| compound | symmetry | case | functional | remark | result |
|---|---|---|---|---|---|
| H/Si(100)-(2×1) (1 H per dimer atom) + HF (3.4 nm⁻²) | - | recoil ejection of H from the surface, PKA: H with 1 H–Si bond to the surface, depth from topmost atom: 1.92 Å, direction: outward normal, cell: 1.18 nm², temperature: 0 K | r²SCAN | this method missed its lab check on differences between elements' cohesive energies | energy cost of removing a neutral hydrogen atom with all atomic positions fixed 3.50 eV |
| amorphous In-Ga-Zn oxide (In:Ga:Zn = 1:3:2) | - | Ga atom (neighbours O at 1.82, 1.84, 1.87 and 1.89 Å; nearest metal Zn at 2.81 Å; 2.32 Å from the defect) at interstitial H (charge +1; as a hydroxyl; nearest metals Ga at 2.3 Å, Zn at 2.4 Å, Zn at 2.4 Å, Ga at 2.7 Å and Zn at 2.7 Å) | HSE06 ΔSCF on r2SCAN geometries | not checked against measurements; a learned potential made the glass; without the cell's charged background, about 0.2 eV higher per unit of positive charge | Ga 2p chemical shift in binding energy, referenced to the average of all Ga sites in the defect-free film -0.04 eV |
| α-cristobalite SiO2 (101) with silanol number α_OH = 4.9 nm⁻² (single silanols) | - | Sb atom (in C4H11N2Sb; bonded to 2 N, and to O of the surface) of the adsorbed product of the step O-Sb(NMe2)2* + H → O-Sb(NMe2)(NMeCH2)* + H2 (earlier: Sb(NMe2)3 binds at O-H and loses NMe2 as HNMe2), adsorbate coverage of 0.61 per nm² | r2SCAN ΔSCF on r2SCAN+rVV10 geometries | not checked against measurements; the product may have lower forms; less sure, as electrons probably drifted into a level that the hole pulls down | core-level Sb 3d5/2 binding-energy shift (relative to Sb bonded to 3 N in gaseous Sb(NMe2)3) 0.93 eV; final-state (screening) part of the Sb 3d5/2 shift (relative to Sb bonded to 3 N in gaseous Sb(NMe2)3) -0.64 eV |
| a-In–Ga–Zn–O with cation ratio In:Ga:Zn = 3:1:2 | - | Zn atom (bonded to 4 O; 2.29 Å from the defect) at interstitial H (charge -1; as H on metal; nearest metals In at 1.9 Å, In at 2.0 Å, Zn at 2.3 Å, Zn at 2.8 Å and In at 3.2 Å) | r²SCAN | not checked against measurements; a learned potential made the glass; usually not the lowest form at this charge; without the cell's charged background, about 0.2 eV higher per unit of positive charge; with the core hole its sign may differ | initial-state Zn 1s core-level binding energy shift relative to the Zn average in the defect-free film 0.17 eV; ΔE_B(Zn 1s, initial state) with respect to the same site in the defect-free cell -0.04 eV |
| amorphous InZnO_x (In/Zn = 1/1) | - | O atom (neighbours In at 2.08 Å (which has 5 O), In at 2.12 Å (6 O), In at 2.12 Å (6 O)), defect-free, melt-quenched sample 5, broadened by 1 eV, energy scale aligned to the experimental peak of ZnO | r2SCAN with a full core hole | not checked against measurements; a learned potential made the glass | O K-edge absorption cross section at the 1st of 2 peaks 1.13 Mb; O K-edge XANES peak height (absolute cross section, 2nd of 2 peaks) 0.93 Mb |
| amorphous HfO2 on amorphous In2O3 | - | Hf atom (bonded to 6 O at 2.02 to 2.26 Å; 3.1 Å from the defect's centre; 3.6 Å into the amorphous HfO2 from the interface) at an O vacancy with added S (charge +6; 2.2 Å into the amorphous HfO2 from the interface) in a stack | HSE06 ΔSCF | atoms' shifts narrowly missed their lab check; one small model of the interface; includes a wider rearrangement of the stack; the frozen core made Hf's shifts 21% too large in test molecules | XPS binding-energy shift of Hf 4f from the same atom's defect-free value 1.17 eV |
| amorphous Ga-Zn oxide (Ga:Zn = 1:5) | - | Ga atom (bonded to 4 O; 3.38 Å from the defect) at an O vacancy holding two H (charge 0; as two H on metals; the missing O was bonded to 2 Ga and 1 Zn; nearest metals Ga at 1.8 Å, Zn at 2.0 Å, Ga at 2.8 Å, Zn at 3.2 Å and Zn at 3.3 Å) | HSE06 on r2SCAN geometries | such values missed their lab check; a learned potential made the glass; includes a lasting rearrangement of the glass | quadrupole interaction constant C_Q of the ⁷¹Ga nucleus 9.4 MHz |
| the reaction SiCl2N(CH3)2* → SiClN(CH3)2* + Cl* on Mo/Si-terminated tetragonal MoSi2(110) | - | - | harmonic transition-state theory on rev-vdW-DF2 | this method missed its lab check on barriers; no saddle was found on the path | log₁₀ of the forward rate constant k_f (s⁻¹) at 200 °C 13.0; log₁₀ of the forward rate constant k_f (s⁻¹) at 300 °C 13.1; log₁₀ of the forward rate constant k_f (s⁻¹) at 400 °C 13.1; log10 of the reverse rate coefficient in s⁻¹ per surface site at 300 °C, for unit coverages of the reacting species 10.1 |
| one Nb atom on free-standing single-layer 1H-MoS2 with 3 vacant S columns around one ring | - | initial adsorption site, periodic layer of 75 atoms per supercell | r2SCAN+rVV10 | - | E_HOMO − E_vac (atom side) -5.47 eV; LUMO level, with the atom-side vacuum level as zero -5.02 eV |
| bare Co(0001) slab | - | surface Co atom (bonded to 9 Co, and to 2 C of the adsorbate; 0.1 Å above the adsorbate-free surface's top heavy atom) beside intact adsorbed CoCp2, adsorbate coverage of 1.19 per nm² | PBEsol ΔSCF on r2SCAN+rVV10 geometries | its lab check passed, but had no case like this; partly dissociated, with a bond stretched by over 18%; at best metastable, as a reacted form is lower; about the mean of a spin-split line | Co 2p3/2 CLS relative to the substrate component -0.20 eV |
| the reaction CH3CH(CH3)OH* → CH3CH(CH2)OH* + H* on Ir(111) precovered with 1.9 (MeCp) per nm² | - | 1.61 nm² cell | rev-vdW-DF2 | - | C-H bond length in the transition state (breaking bond) 1.47 Å; ν‡ (magnitude of the imaginary frequency, fixed slab) 842 cm^-1; net adsorbate charge at the transition state from Bader analysis 0.01 e; zero-point vibrational energy correction to the forward reaction barrier -0.15 eV |
| ZrSiO4 in the amorphous state | - | reaction Si-O + H2 → Si-H + H-O of one molecule with one Si-O bond, one site chosen for a low-lying TS, bond length 1.61 Å, attacked Si neighbors: 4 O, leaving O neighbors: 1 Si + 1 Zr, Si–O–Zr angle: 126° | transition-state theory on r2SCAN+rVV10 | not checked against measurements; a learned potential made the glass; other bonds change too; the search is unsure in glasses with a metal; rough, as the saddle's unstable mode wasn't resolved; the attacked bond doesn't fully break; no tunnelling or back reaction | log10(k/s⁻¹) at 400 °C, with the molecule already next to the bond 0.2; base-10 logarithm of the per-bond reaction rate in s⁻¹ under equilibrium with the gas phase (p = 1 bar, T = 400 °C) -4.8; log10(k/s⁻¹) at 900 °C, with the molecule already next to the bond 4.7; base-10 logarithm of the per-bond reaction rate in s⁻¹ under equilibrium with the gas phase (p = 1 bar, T = 900 °C) 0.0 |
| O_i in amorphous Ga2O3 | - | at a site where it sits at charge 0 as a peroxide ion, one O bonded to Ga at 1.93 and 1.95 Å, the other O to Ga at 1.93 Å | DD-PBE0 | a learned potential made the glass; not checked against measurements, and a related check on crystals missed; one site in one model; includes a lasting rearrangement of the glass | (0/2−) defect level below the bottom of the conduction band 2.17 eV; (0/2−) defect level above the top of the valence band 2.80 eV |
| tetragonal HfSiO4 (hafnium silicate) | I4_1/amd | lanthanum-vacancy pair (La_Hf–Va_O), charge -2, spin 1/2, about Cs symmetry, nucleus: Hf with 8 O at 2.09 to 2.35 Å, 3.54 Å from the atom with the most spin | r2SCAN on HSE06 geometries | - | local spin population from Voronoi analysis 0.001 electrons |
| m-hafnium oxide | - | niobium-silicon pair (Nb_Hf–Si_Hf), charge -2, spin 1/2, about C1 symmetry, nucleus: Nb with 7 O at 2.09 to 2.30 Å, part of the defect and with the most spin | PBEsol on HSE06 geometries | may be spin-contaminated | local spin population from Voronoi analysis 1.319 electrons |
| amorphous InGaO_x (In/Ga = 1/5) | - | In atom (bonded to 6 O; to 5 O without the defect; 3.28 Å from the defect) at an O vacancy holding one H (charge +1; as H on metal; the missing O was bonded to 1 In and 2 Ga; nearest metals Ga at 1.7 Å, In at 2.1 Å, Ga at 2.3 Å, Ga at 3.2 Å and Ga at 3.4 Å) | LAK on r2SCAN geometries | such values missed their lab check, which had only other elements; a learned potential made the glass | indium-115 quadrupolar coupling C_Q 149 MHz |
| MoO2Cl2 adsorbed on fluorinated wurtzite ZnO(0001), with 5.6 bridging F per nm² | - | coverage 0.92 per nm², intact | r2SCAN+rVV10 | the slab has an unscreened polarization field; a bond of the surface opens | distortion energy of the surface on adsorption 1.38 eV; deformation energy of the adsorbate 1.33 eV; interaction term of the adsorption energy, with adsorbate and surface in their deformed geometries -4.90 eV; nonlocal vdW term of the adsorption energy -0.47 eV; ΔE_ZPE on adsorption 0.03 eV; ω_max of the adsorbate (harmonic) 1044 cm^-1 |
| shorted capacitor of wurtzite Al0.67Sc0.33N (0001) on Ti-ended TiN(111) and under W(110) | - | 8 cation planes thick, ordered alloy with zigzag chains of the rarer cation, rock-salt TiN and bcc W strained to fit the film, abrupt single-domain model | PBEsol on r2SCAN+rVV10 geometries | not checked against measurements; the bottom electrode is strained by up to 5.6%; such voltages were far off in lab checks, mostly with the wrong sign | built-in potential V_bi (n-type Schottky barrier at the top electrode minus that at the bottom, at D = 0) 0.01 V |
| B1 magnesium oxide | - | zinc atom occupying a magnesium lattice site, charge +1, spin 1/2, about D2h symmetry, nucleus: O with 1 Zn at 2.02 Å and 5 Mg at 2.13 to 2.23 Å, with the most spin, mean of 2 alike | r2SCAN on HSE06 geometries | - | quadrupolar coupling constant χ of oxygen-17 -5.67 MHz; local spin population from Voronoi analysis 0.201 electrons |
| gaseous InCl2(NH3) | - | name: amminedichloroindium | binary-encounter-Bethe (BEB) theory on G0W0 levels//ωB97X-D3(BJ) | not checked against measurements | electron-impact total ionization cross section (TICS) at 10 eV 0.220 Å²; electron-impact total ionization cross section (TICS) at 12 eV 0.988 Å²; electron-impact total ionization cross section (TICS) at 15 eV 3.26 Å²; electron-impact total ionization cross section (TICS) at 20 eV 6.55 Å²; electron-impact total ionization cross section (TICS) at 30 eV 10.9 Å²; electron-impact total ionization cross section (TICS) at 50 eV 14.3 Å² |
| clean AlSb(110) | - | reaction GaCl3(g) → GaCl2* + Cl* (dissociative adsorption; GaCl2 goes to the Sb atom and Cl to the Al atom) at two bonded surface atoms (bare Al and bare Sb), 1.61 nm² cell | ωB97M-V//r2SCAN+rVV10 | not checked against measurements | E_ads before reaction (negative = bound) -2.55 eV |
| fluorinated monoclinic ZrO2(-111) surface at a F coverage of 18.0 nm⁻² | - | ligand transfer F* + SiHCl(CH3)2 → H* + SiFCl(CH3)2, which hands H to a top Zr atom (originally bonded to 5 F and 3 O), in-plane supercell area: 1.33 nm2 | RPBE//r2SCAN+rVV10 | r2SCAN+rVV10 missed its lab check on barriers; the product has a lower form; the starting site has a lower form; the surface is metastable, as it has a lower form | overall barrier including desorption (largest rise from any state to a later one) 1.47 eV |
| amorphous InZnO_x (In/Zn = 1/2) | - | O atom (bonded to 2 In and 2 Zn; 2.81 Å from the defect) at an O vacancy (charge +2; the missing O was bonded to 3 Zn; nearest metals Zn at 2.1 Å, Zn at 2.2 Å, Zn at 2.8 Å, Zn at 2.8 Å and Zn at 3.2 Å) | r²SCAN | such values missed their lab check; a learned potential made the glass | ¹⁷O C_Q 5.07 MHz; quadrupole asymmetry parameter η 0.77 |
| aqueous cleavage of the Ge-Ge bond of GeH2(OH)-GeH3 (a cluster model of germanium) by HF with H3O⁺ | - | 3 additional explicit water molecules, 1 M preassociated etchant, direct pathway without adduct formation | PBE0-D3(BJ)/SMD//B3LYP-D4 | this method missed its lab check; ωB97M-V's barriers for Ge and SiGe are far above those from measured etch rates | largest free energy barrier at 25 °C measured from the reactants or any preceding minimum 155.5 kJ/mol; log10 of the Eyring rate constant per bond (s⁻¹) at 25 °C and 1 M preassociated etchant -14.4 |